DFT results

Formula & Space group & System & Theory & Result & expt. \\
\hline
PdSn & #62 & -0.8% uniaxial strain along [010] & DFT (r2SCAN) & lattice constant a 6.175 Å; lattice constant b 3.883 Å; lattice constant c 6.509 Å; density 9.582 g/cm³; mean distance to the nearest neighbour 2.668 Å; shortest distance from Sn to its first shell of neighbours 2.668 Å & PdSn (oP8, Pnma): a = 6.13 Å (on the paper's own axes) \\
SC16 GaAs & - & +2.4% biaxial strain in the (001) plane, other dimensions held & GFN1-xTB (tight binding) & energy relative to the unstrained cell 9.788 meV/atom; mean in-plane stress, positive in tension 2.793 GPa & - \\
Heusler LuNi2Sn & Fm-3m & - & CHGNet 0.3.0 (machine-learned potential) & elastic constant C11 141.5 GPa; elastic constant C12 128.7 GPa; elastic constant C44 -52.14 GPa & - \\
TaCo$_{6}$Ti$_{5}$ & #65 & at 5 GPa & DFT (LDA) & calculated band gap 0.00 eV & - \\
CoNi$_{5}$Si$_{3}$ & #119 & - & DFT-PBEsol & bulk modulus 191 GPa & - \\
Rb$_{3}$ClBr$_{2}$ & #164 & - & r²SCAN-L & volume 38.5 Å³ per atom & - \\
Ca$_{2}$CN$_{2}$H$_{2}$ & #164 & - & GLLB-SC & calculated smallest direct gap 6.415 eV & - \\
Cu$_{2}$HgGeS$_{2}$Te$_{2}$ & #5 & - & DFT (r2SCAN) & density 6.221 g/cm³; mean distance to the nearest neighbour 2.407 Å; lattice constant a 12.53 Å; lattice constant b 5.841 Å; lattice constant c 5.849 Å; β of the conventional cell 116.2 ° & - \\
Cd4Te2SSe & Cm & - & DFT-PBEsol & energy of formation -0.45 eV per atom & - \\
TiNb$_{3}$Co$_{7}$Pt & #160 & - & DFT-PBEsol & density 10.25 g/cm³; mean distance to the nearest neighbour 2.445 Å; lattice constant a 4.705 Å; lattice constant c 23.68 Å; mean distance from the Pt site to its 6 nearest neighbours 2.471 Å & - \\
Pb2Ge3Se5 & R-3m & - & PET-MAD-S 1.6 (machine-learned potential) & lowest optical phonon at the zone centre (negative if imaginary) -79.65 cm⁻¹ & - \\
C$_{6}$H$_{2}$B$_{2}$Cl$_{2}$O$_{4}$ & #2 & at 1 GPa & r²SCAN+D3(BJ) & calculated band gap 3.58 eV & - \\
LaCa$_{6}$ & #148 & - & PET-OMat-S (machine-learned potential) & energy of formation 0.05 eV per atom & - \\
V$_{6}$WFe & #38 & +1% biaxial strain in the (001) plane & DFT-PBEsol & density of states within about 0.2 eV of the Fermi level 1.047 states/eV per atom; energy relative to the unstrained cell 2.089 meV/atom; mean in-plane stress, positive in tension 2.668 GPa & - \\
Co2CuSn & Fm-3m & - & DFT (LDA) & lowest optical phonon at the zone centre (negative if imaginary) 196.8 cm⁻¹ & - \\
KGeP & #160 & - & PET-OMat-S (machine-learned potential) & volume 26.0 Å³ per atom & - \\